{"compound": "Al_In near the a-HfO2/a-In3GaZn2O8 interface", "system": "z = 1.5 Å into amorphous In3GaZn2O8, with z = 0 at interface 1", "method": "TASK", "remark": "one site in one model; shallow levels aren't counted", "stable charge across the gap of amorphous In3GaZn2O8 [e]": 0.00}
{"compound": "an O vacancy with added 2 F near the interface of amorphous Al2O3 on amorphous In3GaZn2O8", "system": "2.6 Å into the amorphous In3GaZn2O8 from interface 1", "method": "HSE06", "remark": "one site in one model; shallow levels aren't counted", "stable charge across the gap of amorphous In3GaZn2O8 [e]": 0.00}